Calculated properties

| formula | case | method | remark | Bader charge on the reacting In atom in the transition state [e] | Bader charge on the reacting P atom in the transition state [e] | Bader charge on the reacting As atom in the transition state [e] | Bader charge on the reacting C atom in the transition state [e] |
|---|---|---|---|---|---|---|---|
| clean InP(001)-2×4 with mixed dimers | reaction As(CH3)3(g) → As(CH3)2* + CH3* (dissociative adsorption; As(CH3)2 goes to the P atom and CH3 to the In atom) at the two atoms of one dimer (bare In and bare P), simulation box cross-sectional area: 2.77 nm2 | r2SCAN+rVV10 | charges from the smooth valence density | 0.41 | -0.75 | 0.74 | -0.34 |